orthorhombic ordered Cd0.5Hg0.25Zn0.25Te [Pmm2, no. 25], neutral missing Zn atom (v(Zn)), 32-atom supercell, referenced to the pure elements by MS1 (remark: doubtful: it includes the strain energy of another functional's geometry) => defect formation energy 2.10 eV
SnSi6 [C2/m], neutral Li interstitial, 42-atom cell, Sn-rich by r2SCAN meta-GGA => defect formation energy 0.20 eV
trigonal HfNb2V3N6 [P3m1, no. 156], neutral Hf-on-vanadium antisite (Hf(V)) (site 2 of 3), 48-atom supercell, referenced to the pure elements by r2SCAN+SOC => defect formation energy -1.31 eV
monoclinic ordered MoS0.25Se0.25Te1.5 [Cm, no. 8], neutral Se-on-Te antisite (Se(Te)) (site 3 of 6), 24-atom supercell, referenced to the pure elements by PET-OMat-S (machine-learned potential) (remark: doubtful: it includes the strain energy of another functional's geometry) => defect formation energy -0.64 eV
triclinic SrAu10Zn2 [P-1, no. 2], neutral Zn-on-Au antisite (Zn(Au)) (14-fold site), 26-atom supercell, referenced to the pure elements by PET-OMAD-S (machine-learned potential) => defect formation energy -0.20 eV
tetragonal Sr2Ag3Zn4Sn [P-4m2, no. 115], neutral missing Sr atom (v(Sr)), 30-atom supercell, referenced to the pure elements by r2SCAN meta-GGA => defect formation energy 2.95 eV
trigonal Ba3Ti2SnO9 [P-3m1, no. 164], neutral missing Ti atom (v(Ti)), 30-atom supercell, referenced to the pure elements by HSE06 hybrid DFT (remark: doubtful: it includes the strain energy of another functional's geometry) => defect formation energy 16.08 eV
trigonal ordered In0.875Ga0.125Se0.75S0.25 [P3m1, no. 156], neutral Ga-on-In antisite (Ga(In)) (site 7 of 7), 48-atom supercell, referenced to the pure elements by rVV10 => defect formation energy -0.13 eV